{"formula": "SrPt2ZnGe", "sg": "I-4m2", "xc": "PET-OMAD-S (machine-learned potential)", "lowest optical phonon at the zone centre (negative if imaginary) [cm⁻¹]": 69.54}
{"formula": "LaIrZn", "sg": "Pnma", "case": "(010) facet, t_film = 8.3 Å", "xc": "DFT (r2SCAN)", "work function [eV]": 2.99}
{"formula": "K2NaSbCl6", "sg": "R3", "case": "Cs_K center (site 2 of 2), 1 out of 8", "xc": "r²SCAN0", "calculated widest gap near the Fermi level [eV]": 5.034, "calculated gap between filled and empty levels [eV]": 5.034}
{"formula": "Na2RhF6", "sg": "P-31m", "case": "neutral H_i center, supercell size: 27 atoms", "xc": "DFT (r2SCAN)", "largest spin moment on one atom [μB]": 0.613}